Crystal, Case, Functional, Remark, "Core-level C 1s binding-energy shift (relative to C bonded to H, 2 C and La in gaseous LaCp3) [eV]", "Final-state (screening) part of the C 1s shift (relative to C bonded to H, 2 C and La in gaseous LaCp3) [eV]"
(101) surface of α-cristobalite SiO2 with a single-silanol density of 4.9 nm⁻², "C atom (in C10H12HfLaO3; bonded to H, 2 C and La; one of 10 alike) of the adsorbed product of the step Hf-O-H* + LaCp3 → Hf-O-La(C5H5)2* + CpH (earlier: HfCl4 binds at O-H and loses Cl as HCl, then H2O replaces the grafted group's Cl with OH, releasing HCl (three times)), 0.61 nm⁻² coverage", r2SCAN ΔSCF on r2SCAN+rVV10 geometries, "not checked against measurements; the product may have lower forms; less sure, as electrons probably drifted into a level that the hole pulls down", 0.10, -0.54